Compound	Symmetry	Functional	Local spin moment on Ti [μB]
Ti5Si3	P63/mcm	revPBE+D3	0.00